compound; space group; case; method; remark; result
bond scission in CH2OH* yielding CHOH* + H* on Si-terminated HfSi(210) (axes chosen so that b < c < a); -; -; harmonic transition-state theory on optB88-vdW//rev-vdW-DF2; the same calculation in rev-vdW-DF2 missed its lab check on barriers; "log10 of the forward rate constant in s⁻¹ (200 °C) 5.4; log10 of the forward rate constant in s⁻¹ (300 °C) 6.7; log10 of the forward rate constant in s⁻¹ (400 °C) 7.6; log10 of the backward rate constant in s⁻¹ (300 °C, per site at unit coverages) 5.7"
corundum (aluminium oxide); -; yttrium–yttrium complex (Y_Al–Y_Al), charge +2, spin 1, about C1 symmetry, nucleus: O with 3 Al at 1.87 to 2.02 Å, with the most spin; DD-PBE0 on HSE06 geometries; -; "isotropic ¹⁷O hyperfine coupling a -25.5 MHz; axial ¹⁷O hyperfine coupling b (A∥ = a + 2b) -58.1 MHz; quadrupole coupling eQVzz/h of ¹⁷O -12.7 MHz; net spin on the atom (in its Voronoi cell) 0.731 electrons"
initially bare rutile TiO2(110), after replacing 3.5 O per nm² by S; -; 1.15 nm² cell; HSE06//r2SCAN+rVV10; sensitive to the slab's thickness; shift of the vacuum level from the unmodified surface (against the potential deep in the slab) 0.39 eV
gas-phase abstraction Nb((CH3)3CN)(N(CH3)2)3 + CH3 → Nb((CH3)3CN)(CH3NCH2)(N(CH3)2)2 + CH4; -; -; ωB97M-V//ωB97X-D3(BJ); this method missed its lab check on transition metals' reaction enthalpies; "reaction enthalpy at 298 K -69.3 kJ/mol; Gibbs energy of reaction at 100 °C and 1 bar -75.1 kJ/mol; Gibbs energy of reaction at 200 °C and 1 bar -76.2 kJ/mol; Gibbs energy of reaction at 300 °C and 1 bar -77.2 kJ/mol; Gibbs energy of reaction at 400 °C and 1 bar -78.1 kJ/mol"
antiparallel bilayer of GaSe-type AlS on GaS in AbbA BaaB stacking; -; sites lettered from the bottom, anions in capitals, strained to a common lattice; rev-vdW-DF2; not checked against measurements; "valence band maximum relative to the vacuum above -6.177 eV; conduction band minimum relative to the vacuum above -4.329 eV"
ferroelectric o-phase (Pca21) Hf0.5Zr0.5O2 (001) layer between two grounded W (110) contacts; -; 8 cation planes thick, ordered alloy, bcc W strained to fit the film, abrupt single-domain model, polarization counted from cubic fluorite, with Mo in place of the metal of the electrode's first plane at its top interface, at the top electrode; LDA on r2SCAN+rVV10 geometries; "the same calculation in r2SCAN+rVV10 missed its lab check; includes any change in the interface's bonding"; change in the electron barrier on polarization switching (pointing away from the electrode minus toward it) 0.00 eV
BaF2 (bulk); Fm-3m; etch reaction BaF2(s) + 2 HNMe2(g) → Ba(NMe2)2(g) + 2 HF(g); RPBE//r2SCAN+rVV10; only r2SCAN+rVV10 has a lab check's verdict; overall reaction energy per atom removed 6.21 eV
In_i in amorphous Ru46W28N26; -; relaxed from the largest voids, mean over sites; r²SCAN; a learned potential made the glass; "Bader charge of In (at rest) 0.64 e; Bader volume of In (at rest) 16.3 Å³; magnetic moment of In (at rest) 0 μB; distance from In to its nearest atom (at rest) 2.44 Å"